DFT results

Task: estimate the hybrid DFT (HSE06) result for trigonal In$_6$NP$_2$As$_3$ (P3m1, No. 156) (+1% isotropic strain within the (0001) plane).
Answer: theoretical band gap 0.00 eV